Calculated properties

NiIn$_2$ (Fm$\bar{3}$m, No. 225) (+1% biaxial strain in the (001) plane) was studied in HSE06, where its theoretical band gap equals 0.00 eV.
Within LDA, CaSn (Cmcm, No. 63) is found to have a density of states within about 0.2 eV of the Fermi level of 0.526 states/eV per atom and a mean Fermi velocity of 4.083 10⁵ m/s.
Sc2FeCuCo4C2 (I4/mmm) (at 2 GPa) was studied in r²SCAN, where its density of states within about 0.2 eV of the Fermi level equals 0.562 states/eV per atom.
Within r²SCAN, BaSrLuAsO6 (F-43m) is found to have a mean electron effective mass of 0.39 m_e.
Within PBEsol, Sc$_4$La$_3$BiO$_{12}$ (P1, No. 1) (-1% biaxial strain in the (001) plane) is found to have a volume of 13.0 Å³/atom.
rhombohedral silver gold telluride (Ag₃AuTe₂) (R32) was studied in PET-OMAD-S+D3(BJ) (machine-learned potential), where its lowest optical phonon at the zone centre (negative if imaginary) equals -38.81 cm⁻¹.
Within PBEsol, Fe$_3$CoNi$_2$ (P4/mmm, No. 123) is found to have an elastic constant C13 of 166.5 GPa, an elastic constant C33 of 297.4 GPa, an elastic constant C44 of 132.3 GPa, a largest spin moment on one atom of 2.624 μB, a Poisson's ratio (Hill average) of 0.304 and a longitudinal speed of sound in a polycrystal of 5.926 km/s.
V$_6$CuPd (Pm$\bar{3}$, No. 200) was studied in PBEsol, where its formation energy equals -0.07 eV/atom.